First-principles data

compound  space group  system  theory  remark  γ_surf [J m⁻²]
NbRh  Pmma  (011) surface  GGA-PBE  -  2.13
(100)-oriented orthorhombic Au1 La2 surface  No. 62  -  GGA-PBE  -  0.85
(001)-oriented monoclinic Ga1 Pt3 Rh2 surface  No. 12  -  r2SCAN meta-GGA  -  1.29
(102)-oriented gamma-zirconium monohydride surface  No. 131  -  r²SCAN+rVV10  -  2.15
(111)-oriented antifluorite dilithium sulfide surface  No. 225  -  r²SCAN+rVV10  -  0.48
Ce2PON  P3m1  (01-11) surface  r2SCAN meta-GGA  may be polar  0.79
(001)-oriented tetragonal La1 Ta7 W2 surface  No. 129  -  r2SCAN meta-GGA  -  0.54
(100)-oriented cubic Ca1 Ni4 Yb1 surface  No. 216  -  r²SCAN+rVV10  -  1.68
(010)-oriented orthorhombic Ba1 Ga2 Ni1 surface  No. 63  without spin polarization  r2SCAN meta-GGA  -  0.68
(001)-oriented tetragonal Ta1 W1 surface  No. 129  -  GGA-PBE  -  3.21
(211)-oriented cubic N1 Po1 Sr3 surface  No. 221  -  r²SCAN+rVV10  -  0.41
ThOsSi3  I4mm  (100) surface  r2SCAN meta-GGA  -  1.60
(111)-oriented rock-salt indium(II) selenide surface  No. 225  alternative termination  GGA-PBE  -  0.12
(001)-oriented tetragonal As4 Cs1 Ru4 Y1 surface  No. 123  -  GGA-PBE  -  0.25
(001)-oriented monoclinic Cd2 Cs2 O3 surface  No. 12  -  r²SCAN+rVV10  -  0.28
(0001)-oriented rhombohedral Li3 Pt2 surface  No. 166  -  GGA-PBE  -  0.59
(11-3)-oriented monoclinic H3 N3 Th2 surface  No. 8  -  r²SCAN+rVV10  -  0.40
(001)-oriented monoclinic zinc thioindate surface  No. 11  -  r²SCAN+rVV10  -  0.14
BaGa2Te4  P4/nbm  (111) surface  r²SCAN+rVV10  -  0.42
(0001)-oriented trigonal I5 In3 Sn1 surface  No. 164  -  r²SCAN+rVV10  -  0.03
(0001)-oriented rhombohedral Cd1 Cl6 Sn2 surface  No. 166  alternative termination  r²SCAN+rVV10  -  0.10
(0001)-oriented trigonal C1 O2 W2 surface  No. 156  -  r2SCAN meta-GGA  -  0.04
Hf2N2ICl  P21/m  (001) surface  r²SCAN+D4  -  0.08
CaZnSi  P63/mmc  (10-13) surface  r2SCAN meta-GGA  -  1.11
(310)-oriented cubic Rh1 Th1 surface  No. 221  -  r²SCAN+rVV10  -  1.33
CaRh2Si2  I4/mmm  (001) surface  r²SCAN+rVV10  -  1.50
(0001)-oriented O3-NaTiO2 surface  -  -  GGA-PBE  -  0.74
(211)-oriented cubic C1 La1 Ru3 surface  No. 221  -  r2SCAN meta-GGA  -  2.02
(01-11)-oriented trigonal B1 C4 P1 Si4 surface  No. 156  -  r2SCAN meta-GGA  may be polar  3.05
(201)-oriented orthorhombic dinickel silicide surface  -  without spin polarization  r2SCAN meta-GGA  -  2.14
(100)-oriented tetragonal Al4 Ir2 Sr1 surface  No. 140  -  r2SCAN meta-GGA  -  1.42
(311)-oriented NaCl-type scandium monocarbide surface  -  alternative termination  r²SCAN+rVV10  -  1.07